Computed values

Within ωB97M-V//r2SCAN+rVV10, the reaction Al(acac)3* → Al vacancy + Al(acac)3(g) at a top Al atom (originally bonded to 5 F) on α-AlF3(11-20) (1.39 nm² cell) (remark: not checked against measurements; a state may be metastable) is found to have a desorption energy of the etching product of 4.58 eV.

The reaction Al(en)* + 3 F* → Al vacancy + AlF3(en)(g) (en = ethylenediamine) at a top Al atom (originally bonded to 3 O and 3 F) on surface-fluorinated α-Al2O3(0001), 15.3 F nm⁻² (surface unit cell of 1.37 nm²) was studied in r2SCAN+rVV10 (remark: not checked against measurements), where its desorption energy of the etching product equals 3.28 eV.

The reaction Hf(CO)* + 4 Cl* → Hf vacancy + HfCl4(CO)(g) at a top Hf atom (originally bonded to 4 O and 3 Cl) on chlorinated monoclinic HfO2(-111), with 9.2 Cl per nm² (1.31 nm² cell) was studied in HSE06-D3(BJ)//r2SCAN+rVV10 (remark: not checked against measurements; includes the strain of a crowded layer; may include a rearrangement of the surface), where its desorption energy of the etching product equals 1.94 eV.

Within ωB97M-V//r2SCAN+rVV10, the reaction La(CH3COO)2* + F* → La vacancy + LaF(CH3COO)2(g) at a top La atom (originally bonded to 9 F) on (0001) LaF3 surface (surface unit cell of 1.33 nm²) (remark: not checked against measurements) is found to have a desorption energy of the etching product of 6.52 eV.

Within rev-vdW-DF2//r2SCAN+rVV10, the reaction Zr(C2H5)3* + F* → ZrF(C2H5)3(g) at the added Zr atom (originally bonded to 6 F) on β-ZrF4(100) with one added ZrF4 unit (1.54 nm² cell) (remark: not checked against measurements) is found to have a desorption energy of the etching product of 1.48 eV.

Within RPBE//r2SCAN+rVV10, the reaction Hf(NMe2)* + 3 F* → Hf vacancy + HfF3(NMe2)(g) at a top Hf atom (originally bonded to 6 F) on amorphous HfF4 (surface unit cell of 1.39 nm²) (remark: not checked against measurements; one site of one small amorphous model) is found to have a desorption energy of the etching product of 0.69 eV.

The reaction HfCl3* + F* → Hf vacancy + HfFCl3(g) at a top Hf atom (originally bonded to already come out onto the surface, 6.3 Å from its site, and has 6 F) on fluorinated m-HfO2(-111) with 18.3 F/nm² (rebuilt surface, 1.31 nm² simulation cell) was studied in HSE06-D3(BJ)//r2SCAN+rVV10 (remark: not checked against measurements; the surface has many rebuilt forms, and lower ones may exist; the surface is metastable, as it has a lower form), where its desorption energy of the etching product equals 2.59 eV.

Within rev-vdW-DF2//r2SCAN+rVV10, the reaction Zn(py)2* + 2 F* → Zn vacancy + ZnF2(py)2(g) (py = pyridine) at a top Zn atom (originally bonded to 4 F and 1 O) on surface-fluorinated wurtzite ZnO(10-10), θ(F) = 11.9 nm⁻² (surface unit cell of 1.34 nm²) (remark: not checked against measurements; the surface is metastable, as it has a lower form) is found to have a desorption energy of the etching product of 2.76 eV.